[GFN1-xTB (tight binding)] titanium trisulphide (Cmcm), -1.5% biaxial strain in the (010) plane (remark: doubtful: it relaxed to a cell whose proportions differ from the given one's by over 8%): energy relative to the unstrained cell = 4.029 meV/atom, mean in-plane stress, positive in tension = -2.720 GPa
[DFT-r2SCAN] rhombohedral barium titanium oxide (R3m), -1.6% biaxial strain in the (11-20) plane: energy relative to the unstrained cell = 5.818 meV/atom, mean in-plane stress, positive in tension = -4.629 GPa
[DFT-r2SCAN] Ge4 Se4 Sn1 Te1 (R3m), -0.75% biaxial strain in the (0001) plane: energy relative to the unstrained cell = 0.681 meV/atom, mean in-plane stress, positive in tension = -0.565 GPa
[EAM (force field)] B20 PtAl (P213), -0.8% biaxial strain in the (111) plane: energy relative to the unstrained cell = 0.654 meV/atom, mean in-plane stress, positive in tension = -0.895 GPa
[r2SCAN+D3(BJ)] niobia (C2/m), +3% uniaxial strain along [001]: energy relative to the unstrained cell = 0.434 meV/atom, uniaxial stress, positive in tension = 0.271 GPa
[DFT-PBEsol] Al1 In1 P2 (P-4m2), +1.5% biaxial strain in the (110) plane: energy relative to the unstrained cell = 3.251 meV/atom, mean in-plane stress, positive in tension = 1.506 GPa
[mBEEF] In2 S1 Sn1 (I-42d), +1.5% uniaxial strain along [110]: energy relative to the unstrained cell = 1.029 meV/atom, uniaxial stress, positive in tension = 0.747 GPa
[TM] Al2 Ga1 N4 Sc1 (Cmmm), +2.4% uniaxial strain along [100], other dimensions held: energy relative to the unstrained cell = 7.544 meV/atom, uniaxial stress, positive in tension = 10.85 GPa
[MACE-MPA-0 (machine-learned potential)] thortveitite-type scandium digermanate, +3% biaxial strain in the (100) plane: energy relative to the unstrained cell = 13.39 meV/atom, mean in-plane stress, positive in tension = 5.406 GPa
[PET-OMAD-S (machine-learned potential)] Nb2PtAl3 (Cmmm), -1% biaxial strain in the (001) plane: energy relative to the unstrained cell = 2.067 meV/atom, mean in-plane stress, positive in tension = -2.148 GPa
[PET-OMAD-S+D3(BJ) (machine-learned potential)] CdI2-type SiS2 (P-3m1), +0.75% uniaxial strain along [11-20]: energy relative to the unstrained cell = 0.555 meV/atom, uniaxial stress, positive in tension = 1.425 GPa
[r2SCAN+rVV10] 1T-tin(IV) selenide (P-3m1), +1.5% uniaxial strain along [11-20]: energy relative to the unstrained cell = 1.753 meV/atom, uniaxial stress, positive in tension = 1.408 GPa
[DFT-r2SCAN] lithium niobite (P6₃/mmc), +2.4% biaxial strain in the (11-20) plane, other dimensions held: energy relative to the unstrained cell = 12.20 meV/atom, mean in-plane stress, positive in tension = 8.573 GPa
[DFT-PBEsol] Ba2 Ca1 O3 S3 Zn3 (R3), -4.5% biaxial strain in the (0001) plane: energy relative to the unstrained cell = 34.12 meV/atom, mean in-plane stress, positive in tension = -6.525 GPa
[DFT-HSE06] Cu2 La1 Mg1 (Fm-3m), +1.2% biaxial strain in the (111) plane (remark: doubtful): energy relative to the unstrained cell = -0.154 meV/atom
[r2SCAN+D3(BJ)-ATM] calcium magnesium dioxide (Pmmn), +0.8% biaxial strain in the (001) plane: energy relative to the unstrained cell = 1.349 meV/atom, mean in-plane stress, positive in tension = 2.329 GPa
[WC] Rb4 S1 Se1 (P4/mmm), +1% biaxial strain in the (001) plane: energy relative to the unstrained cell = 0.721 meV/atom, mean in-plane stress, positive in tension = 0.313 GPa
[SevenNet-l3i5 (machine-learned potential)] C3 Cr2 Ta2 (C2/m), +3% biaxial strain in the (010) plane, other dimensions held: energy relative to the unstrained cell = 31.49 meV/atom, mean in-plane stress, positive in tension = 14.03 GPa
[DFT-r2SCAN] Ga1 In2 N3 (P-3m1), +1.5% uniaxial strain along [0001]: energy relative to the unstrained cell = 2.908 meV/atom, uniaxial stress, positive in tension = 5.576 GPa
[DFT-PBEsol] Al4 N1 P3 (Amm2), +1.5% biaxial strain in the (001) plane, other dimensions held: energy relative to the unstrained cell = 5.040 meV/atom, mean in-plane stress, positive in tension = 3.034 GPa
[HSEsol] C2 Ge1 Si4 Sn5 (Cm), +1% biaxial strain in the (001) plane: energy relative to the unstrained cell = 2.701 meV/atom, mean in-plane stress, positive in tension = 2.008 GPa
[r2SCAN+rVV10] CsCl-type RhIn (Pm-3m), -2% biaxial strain in the (001) plane (remark: doubtful): energy relative to the unstrained cell = -2.107 meV/atom
[DFT-PBEsol] spinel ZnGa2O4 (Fd-3m), -1% uniaxial strain along [111]: energy relative to the unstrained cell = 0.898 meV/atom, uniaxial stress, positive in tension = -2.765 GPa
[rigid-ion Morse (force field)] rock-salt zinc(II) oxide (Fm-3m), -0.75% biaxial strain in the (110) plane: energy relative to the unstrained cell = 1.256 meV/atom, mean in-plane stress, positive in tension = -2.997 GPa